DFT results

At the r²SCAN level, Cu3InS4 (I-42m) shows a L* of 31, an a* of -4, a b* (CIELAB color) of -19 and a CIE 1976 a,b chroma of 19. According to r²SCAN, Cu₃PuSe₃ (copper plutonium selenide) (R-3) has a mean Bader charge on copper atoms of 0.38 e, a mean Bader charge on plutonium atoms of 1.61 e and a mean Bader charge on selenium atoms of -0.92 e. At the r²SCAN+rVV10 level, K2GeBr4 (Fdd2) shows a calculated direct gap Eg^dir of 3.62 eV. At the r²SCAN level, ErCu₂Ge₂ (erbium copper germanide) (I4/mmm) shows an occupation n_4p per Ge atom of 3.3 and a barycentre of the filled part of the Ge 4p band referenced to the Fermi energy of -3.75 eV. According to r²SCAN, BaCaGaGe (Amm2) has an average QTAIM atomic volume of Ba of 31.2 Å³, an average QTAIM atomic volume of Ca of 17.7 Å³, an average QTAIM atomic volume of Ga of 36.9 Å³ and an average QTAIM atomic volume of Ge of 37.4 Å³. According to r²SCAN, the Ti-Fe-Ga compound Ti₂Fe₄Ga₃ (P-3m1) has a bulk modulus B0 of 124 GPa. At the HSE06 level, LiBaTaS₄ (lithium barium tantalum sulfide) (P2₁/m) shows a calculated direct gap Eg^dir of 3.20 eV, a calculated Eg (with SOC) of 3.07 eV and a calculated minimum direct band gap with spin-orbit coupling of 3.19 eV. According to r²SCAN+rVV10, Ba₆Bi₂ON (Fm-3m) has a Fermi-level DOS including spin-orbit effects of 0.35 per eV per atom.